Computed values

At the r²SCAN with HSE06 band edges level, Co on Sn's site in Ag2BeSnS4 (I-4) shows a (+/0) donor level above the valence band of 0.38 eV, a (+/0) donor level below the conduction band of 1.70 eV, a (0/-) acceptor level above the valence band of 0.80 eV, a (0/-) acceptor level below the conduction band of 1.27 eV, a (-/2-) double acceptor level above the valence band of 1.59 eV and a (-/2-) double acceptor level below the conduction band of 0.48 eV.